First-principles data

1. reaction Ru(tmm)(CO)3* + O* → Ru(tmm)(CO)2* + CO2* on Ru(0001), tmm: trimethylenemethane: r2SCAN+rVV10//rev-vdW-DF2 (remark: the same calculation in rev-vdW-DF2 missed its lab check; only an estimate, as no saddle converged) E_act vs. separately adsorbed reactants 1.67 eV
2. the reaction Mo((CH3)3CN)2(N(CH3)2)2* + H* → Mo((CH3)3CN)2(N(CH3)2)* + HN(CH3)2* on Mo(110): r2SCAN+rVV10//rev-vdW-DF2 (remark: the same calculation in rev-vdW-DF2 missed its lab check; only an estimate, as no saddle converged) E_act vs. separately adsorbed reactants 1.80 eV